1. O vacancy with 2 N in place of 2 O beside it near the interface of amorphous Al2O3 on amorphous InGa3Zn2O8, 0.3 Å from interface 1 on the amorphous InGa3Zn2O8 side: HISS (remark: one site in one model; a metastable level in HSE06; involves a charge at which two N have bonded as N2 or its anion; includes a wider rearrangement of the stack; the same calculation in HSE06 missed its lab check) +5/+4 CTL referenced to the VBM of amorphous InGa3Zn2O8 2.90 eV
2. Zn on Hf's site near the interface of amorphous HfO2 on amorphous InGa3Zn2O8, 5.6 Å into the amorphous HfO2 from interface 2, at a site bonded to 7 O: TASK (remark: one site in one model; one charge is only metastable; the glass itself may hold the carrier; includes a wider rearrangement of the stack; involves a charge at which the stack's own anions bond to each other; not converged with the cell's size; the same calculation in HSE06 missed its lab check) +2/0 CTL referenced to the VBM of amorphous InGa3Zn2O8 -0.13 eV, +1/0 CTL referenced to the VBM of amorphous InGa3Zn2O8 -0.35 eV